DFT results

| Formula | Symmetry | Theory | Hydrostatic pressure coefficient of the energy gap [meV/GPa] | Theoretical V(dE_g/dV) [eV] | Theoretical direct-gap volume deformation potential a_V [eV] | Incompressibility K [GPa] | experiment |
|---|---|---|---|---|---|---|---|
| ZnS (zinc sulfide) | P3m1, #156 | r2SCAN | 58.8 | -4.62 | -4.62 | 78.6 | ZnS (phase not stated): pressure slope of the gap = 64 meV/GPa; ZnS (zincblende, F-43m): bulk modulus = 76 GPa |